First-principles data

In2Ga4P3Sb3 in Pmm2, Mg substituting for Ga (next to 4 Sb), 1 in 8; WC (remark: doubtful: it includes the strain energy of another functional's geometry); substitutional energy: 0.15 eV
intermetallic BaSrBi in Imm2, No. 44; MACE-MPA-0 (machine-learned potential); heat of formation: -0.75 eV atom⁻¹
TiO2 (titanium dioxide) in P6222, No. 180, O_i⁰ defect, supercell of 27 atoms, under oxygen-rich conditions; r2SCAN (remark: doubtful: it includes the strain energy of another functional's geometry); E_f: 1.03 eV
LiBiO3 in R-3; SevenNet-l3i5 (machine-learned potential); elastic stiffness c44: 4.77 GPa; highest Γ-point phonon frequency of the simulation cell: 578.1 cm^-1; Poisson's ratio (Voigt–Reuss–Hill average): 0.379
AlTaO4 in C2/m, (100) surface, 11.6 Å film; HSE06@PBE; calculated minimum direct band gap: 5.944 eV
BaPtSi3 (barium platinum silicide) in I4mm, No. 107, Si_i⁰ defect, supercell size: 25 atoms; LAK; density of states N(E) averaged over approximately E_F ± 0.4 eV: 0.284 states/eV per atom
L12 NiFe3; MACE-MPA-0 (machine-learned potential); atomic volume: 11.6 Å³/atom
Ge7Si3 in Cm, No. 8, Ga_Si defect (site 2 of 3), substitution level 1/9; GFN1-xTB (tight binding); calculated maximum gap around the Fermi energy: 0.295 eV; calculated gap between the highest occupied and lowest unoccupied levels: 0.000 eV
Al3PAs2 in I-4m2, No. 119, V_Al⁰ defect (next to 4 As), supercell size: 30 atoms; r2SCAN; average outward breathing displacement of the defect's nearest neighbours: -0.069 Å; largest atomic shift in the host crystal: 0.071 Å
Hf3ZrO8 in P-42m, neutral O vacancy (10-fold site), 24-atom cell; HSE06@PBE; calculated maximum gap around the Fermi energy: 3.647 eV; calculated gap between the highest occupied and lowest unoccupied levels: 2.181 eV
(010)-oriented intermetallic Au3Ag surface in C2/m, No. 12, 8.6 Å thick film; PBEsol; nearest-neighbor distance averaged over all atoms: 2.795 Å; slab thickness between the outermost nuclei: 7.106 Å; min. internuclear distance: 2.770 Å
NbVN2 (niobium vanadium nitride) in Pmm2, No. 25, N_i⁰ defect, supercell size: 32 atoms; PBEsol; density of states N(E) averaged over approximately E_F ± 0.4 eV: 0.198 states/eV per atom